DFT results

Formula & Symmetry & Theory & Remark & V/N [A^3/atom] \\
\hline
HgPbSe$_{2}$ & R3m, No. 160 & rev-vdW-DF2 & - & 33 \\
Ge4CSi3 & P3m1 & SevenNet-0 (machine-learned potential) & doubtful: it relaxed to a cell whose proportions differ from the given one's by over 8% & 19 \\
Bi$_{2}$ZnSe$_{4}$ & R$\bar{3}$m, No. 166 & PBE+D3(BJ) & - & 25 \\
W$_{3}$Ta$_{5}$ & Im$\bar{3}$m, No. 229 & EAM (force field) & - & 17 \\
MoWS$_{4}$ & C2/m, No. 12 & PBE+D3(BJ) & - & 17 \\
Ti$_{2}$N$_{2}$S & Cmc2$_{1}$, No. 36 & SevenNet-0 (machine-learned potential) & - & 19 \\
SnGeSiN4 & P21/m & r2SCAN+D3(BJ) & - & 13 \\
Ta2Nb2As3P & P1 & PET-MAD-S 1.6 (machine-learned potential) & - & 17 \\